Calculated properties

Within HSE, a neutral missing Ag atom in AgSn$_{4}$ (space group C2/m, No. 12) (30-atom cell, Sn-rich) (remark: doubtful: it includes the strain energy of another functional's geometry) is found to have a defect formation enthalpy ΔH$_{f}$ of 1.01 eV.
Within r²SCAN, a neutral Ir vacancy (site 2 of 3) in Ta3Ir5 (space group Cmmm) (32-atom cell, Ir-rich) is found to have a defect formation enthalpy ΔH$_{f}$ of 3.04 eV.
A neutral Sr-on-Al antisite in Sr3NbAl2O9 (space group P-3m1) (45-atom cell, from the pure elements) was studied in r²SCAN (remark: doubtful), where its defect formation enthalpy ΔH$_{f}$ equals 7.98 eV.
A neutral S-on-C antisite in Y4CNS2 (space group P-3m1) (32-atom cell, from the pure elements) was studied in PET-OMat-S (machine-learned potential), where its defect formation enthalpy ΔH$_{f}$ equals -2.73 eV.